First-principles data

BaAuZnIn (R3m) by DFT (PBEsol) => cell volume per atom 26.8 A^3/atom
monoclinic Ti3Mo5 (C2, #5) by DFT (r2SCAN) => cell volume per atom 15.7 A^3/atom
tetragonal CaPt2BP (I4mm, #107) by DFT (r2SCAN) => cell volume per atom 14.8 A^3/atom
Ir6Cd3Al2Ga (Cmmm) by DFT (PBEsol) => cell volume per atom 14.8 A^3/atom
trigonal Nb2Ru (P-3m1, #164) by SCAN+rVV10 => cell volume per atom 16.2 A^3/atom
orthorhombic Hg4SSe2Te (Pmm2, #25) by Stillinger-Weber (force field) => cell volume per atom 28.6 A^3/atom
monoclinic Mg3CdSSeTe2 (Cm, #8) by r2SCAN0+SOC => cell volume per atom 29.0 A^3/atom
tetragonal TiPtFeAl (I-4m2, #119) by DFT (r2SCAN) => cell volume per atom 13.8 A^3/atom